First-principles data

At the r2SCAN level, Pd migration by the vacancy mechanism in V2N (P-31m) (on V's site, paired with a vacancy of V) shows a net Bader charge of the Pd atom in the transition state of -0.45 e, a μ(Pd) at the transition state of 0.01 μB, a relaxation volume at the saddle point of 4.1 Å³ and a shortest Pd-N interatomic distance at the saddle point of 2.03 Å.